Simulation summary

Zr2Fe3Ge (P63/mmc) was studied in PBEsol, where its majority-spin plasma energy equals 2.3 eV, its N(E_F) for majority spin equals 0.25 per eV per atom, its majority-spin electron–phonon coupling constant λ equals 0.24, its transport e-ph coupling strength of majority-spin electrons equals 0.24, its spin-resolved plasma frequency (minority channel) equals 2.0 eV and its density of states at the Fermi energy in the minority spin channel equals 0.25 per eV per atom.
Mg2ZrN2 (P-3m1) was studied in r2SCAN, where its free-carrier plasma frequency equals 4.0 eV, its RMS Fermi speed equals 0.60 ×10⁶ m/s, its total DOS at the Fermi level (both spins) equals 0.23 per eV per atom, its electron-phonon interaction constant λ_el-ph equals 0.34, its electron–phonon transport coupling constant λ_tr equals 0.29 and its phonon energy ħω where cumulative λ_tr(ω) reaches λ_tr/2 equals 40 meV.
Sc8C3N (R-3m) was studied in r2SCAN, where its free-carrier plasma frequency equals 2.3 eV, its RMS Fermi speed equals 0.30 ×10⁶ m/s, its total DOS at the Fermi level (both spins) equals 0.38 per eV per atom, its electron-phonon interaction constant λ_el-ph equals 0.14, its electron–phonon transport coupling constant λ_tr equals 0.16 and its phonon energy ħω where cumulative λ_tr(ω) reaches λ_tr/2 equals 31 meV.
thorium (Th) (Fm-3m) was studied in PBEsol with spin–orbit coupling, where its free-carrier plasma frequency equals 6.7 eV, its RMS Fermi speed equals 0.64 ×10⁶ m/s, its total DOS at the Fermi level (both spins) equals 1.23 per eV per atom, its electron-phonon interaction constant λ_el-ph equals 0.48, its electron–phonon transport coupling constant λ_tr equals 0.43 and its phonon energy ħω where cumulative λ_tr(ω) reaches λ_tr/2 equals 9.4 meV.
Within r2SCAN, Ti2ZnN (P63/mmc) is found to have a free-carrier plasma frequency of 3.7 eV, an RMS Fermi speed of 0.38 ×10⁶ m/s, a total DOS at the Fermi level (both spins) of 0.46 per eV per atom, an electron-phonon interaction constant λ_el-ph of 0.46, an electron–phonon transport coupling constant λ_tr of 0.52 and a phonon energy ħω where cumulative λ_tr(ω) reaches λ_tr/2 of 12 meV.
Rb2Au3 (Immm) was studied in PBEsol with spin–orbit coupling, where its free-carrier plasma frequency equals 3.9 eV, its RMS Fermi speed equals 0.88 ×10⁶ m/s, its logarithmic average phonon frequency ω_log equals 6.5 meV, its Allen–Dynes root-mean-square phonon frequency ω_2 equals 7.8 meV, its electron-phonon coupling constant λ times mean square phonon energy equals 14 meV² and its phonon energy at 50% of the integrated e-ph coupling strength λ equals 6.4 meV.
Within r2SCAN, BaMg2Au2 (I4/mmm) is found to have a ħω_p,a of 4.9 eV and a plasma energy along the c axis of 4.2 eV.
BaPt5 (P6/mmm) was studied in r2SCAN, where its ħω_p,a equals 4.0 eV and its plasma energy along the c axis equals 5.0 eV.
HfTa3C4 (Pm-3m) was studied in r2SCAN, where its free-carrier plasma frequency equals 7.4 eV, its RMS Fermi speed equals 0.93 ×10⁶ m/s, its total DOS at the Fermi level (both spins) equals 0.28 per eV per atom, its electron-phonon interaction constant λ_el-ph equals 0.82, its electron–phonon transport coupling constant λ_tr equals 1.10 and its phonon energy ħω where cumulative λ_tr(ω) reaches λ_tr/2 equals 14 meV.
Within PBEsol, ScCrRh4Al2 (P4/mmm) is found to have a ħω_p for each spin channel of 1.2 eV, a density of states at the Fermi level per spin of 0.28 per eV per atom, an EPC constant λ (each spin) of 0.27 and a spin-resolved λ_tr (either spin channel) of 0.26.
MgPt5As (P4/mmm) was studied in r2SCAN, where its free-carrier plasma frequency equals 4.3 eV, its RMS Fermi speed equals 0.54 ×10⁶ m/s, its total DOS at the Fermi level (both spins) equals 0.39 per eV per atom, its electron-phonon interaction constant λ_el-ph equals 0.24, its electron–phonon transport coupling constant λ_tr equals 0.25 and its phonon energy ħω where cumulative λ_tr(ω) reaches λ_tr/2 equals 11 meV.
Within r2SCAN, CaGe (Cmcm) is found to have a free-carrier plasma frequency of 3.0 eV, an RMS Fermi speed of 0.51 ×10⁶ m/s, a total DOS at the Fermi level (both spins) of 0.32 per eV per atom, an electron-phonon interaction constant λ_el-ph of 0.27, an electron–phonon transport coupling constant λ_tr of 0.28 and a phonon energy ħω where cumulative λ_tr(ω) reaches λ_tr/2 of 19 meV.
Within r2SCAN, ZrCu4Ag (F-43m) is found to have a free-carrier plasma frequency of 4.2 eV, an RMS Fermi speed of 0.38 ×10⁶ m/s, a logarithmic average phonon frequency ω_log of 16 meV, an Allen–Dynes root-mean-square phonon frequency ω_2 of 18 meV, an electron-phonon coupling constant λ times mean square phonon energy of 160 meV² and a phonon energy at 50% of the integrated e-ph coupling strength λ of 16 meV.
Within r2SCAN, CoSn-type NiIn is found to have a free-carrier plasma frequency of 5.2 eV, an RMS Fermi speed of 0.65 ×10⁶ m/s, a total DOS at the Fermi level (both spins) of 0.41 per eV per atom, an electron-phonon interaction constant λ_el-ph of 0.18, an electron–phonon transport coupling constant λ_tr of 0.19 and a phonon energy ħω where cumulative λ_tr(ω) reaches λ_tr/2 of 16 meV.
Within r2SCAN, LaAlSi2 (P-3m1) is found to have a free-carrier plasma frequency of 3.8 eV, an RMS Fermi speed of 0.65 ×10⁶ m/s, a total DOS at the Fermi level (both spins) of 0.28 per eV per atom, an electron-phonon interaction constant λ_el-ph of 0.39, an electron–phonon transport coupling constant λ_tr of 0.39 and a phonon energy ħω where cumulative λ_tr(ω) reaches λ_tr/2 of 23 meV.
Within r2SCAN, SrIrGa6 (P4/mmm) is found to have a ħω_p,a of 5.7 eV and a plasma energy along the c axis of 4.1 eV.